r²SCAN gives CePtAl5 (P4/mmm) a Ce 5d partial density of states at the Fermi level per eV per Ce atom of 0.32, a Ce 4f partial density of states at the Fermi level per eV per Ce atom of 1.54, a Pt 5d partial density of states at the Fermi level per eV per Pt atom of 0.088 and an Al 3p partial density of states at the Fermi level per eV per Al atom of 0.18.
r2SCAN+U gives MgFeSi4O10 (P4/ncc) an electric field gradient V_zz at Si of -2.72 ×10²¹ V/m² and a η_Q(Si) of 0.30.
r2SCAN+rVV10 predicts that Y4BBr6 (C2/c) has a ρ × λ (worst axis) of 299 ×10⁻¹⁶ Ω m² and a spin polarization of the current of -11 %.
r2SCAN+rVV10 predicts that Rb2LiPS4 (P-1) has an average electron effective mass of 1.50 m0.
r2SCAN+rVV10 gives C7H10Cl2F6N3O4P3 (P21) a Bader volume averaged over F sites of 14.9 Å^3.
r²SCAN gives SrMgAu2Si2 (P-3m1) a real part of the dielectric function at 633 nm of 0.80 and an optical dielectric constant (imaginary part, 633 nm) of 14.
r2SCAN+rVV10 predicts that Zr2GeSiTe2 (P-4m2) has an unscreened Drude plasma frequency ħω_p of 3.26 eV, a lowest principal unscreened plasma frequency of 1.33 eV, a ħω of the lowest plasmon of 17.83 eV, a solar absorptivity of the opaque material of 55 %, a visible light transmittance of a 10 nm film of 33 % and a hyperbolic bandwidth of 0.13 eV.
r2SCAN+U gives CuFe3(PO4)4 (Pm) a volume per atom of 11.3 Å^3/atom.
r²SCAN gives Sc2GaP (Cmcm) a reflectivity (450 nm) of 47 %, a reflectivity (550 nm) of 45 %, a reflectivity (633 nm) of 47 % and a reflectivity (650 nm) of 46 %.
r²SCAN predicts that Zr5Ta (Cm) has a Bader partial charge averaged over Zr sites of 0.30 e and a Bader partial charge averaged over Ta sites of -1.48 e.
r2SCAN shifted to the HSE06 gap predicts that La2GeTaN5 (Cmc2_1) has a n(0) of 2.75, an ε_∞ of 7.55, a n(589 nm) of 2.99, a long-wavelength birefringence of 0.223, a birefringence at 589 nm of 0.278 and a direct absorption edge (α = 1 μm⁻¹) of 1.88 eV.
r²SCAN gives NiZnGa4 (I4/mcm) a reflectivity (450 nm) of 69 %, a reflectivity (550 nm) of 65 %, a reflectivity (633 nm) of 66 % and a reflectivity (650 nm) of 67 %.